{"compound": "Cr2Ti3N5", "space_group": "C2/m", "method": "DFT (PBE)", "near-EF spin polarization [%]": -4.62, "maximum site-projected spin moment [μB]": 2.667}
{"compound": "NiCo", "space_group": "R-3m", "system": "(11-20) face, t_film = 7.3 Å", "method": "r2SCAN+rVV10", "remark": "doubtful", "near-EF spin polarization [%]": -73.18}